DFT results

optB86b-vdW on r2SCAN geometries run on dimolybdenum carbide [#60], Mg in solid solution, chemical potentials bounded by the elemental phases or spontaneous vacancy formation, competing compounds not considered (remark: the same calculation in r2SCAN missed its lab check) finished: equilibrium activation energy of diffusion by Mo vacancies, from its most stable site (Mo-rich) = 5.37 eV, equilibrium activation energy of diffusion by Mo vacancies, from its most stable site (C-rich) = 5.09 eV
r2SCAN meta-GGA run on Mo3Si [Pm-3n], dissolved Sb, rich limits set by the pure elements or spontaneous vacancies, ignoring other compounds (remark: this method missed its lab check; this route is in doubt) finished: equilibrium activation energy of diffusion by Mo vacancies, from its most stable site (Mo-rich) = 6.65 eV, equilibrium activation energy of diffusion by Mo vacancies, from its most stable site (Si-rich) = 4.45 eV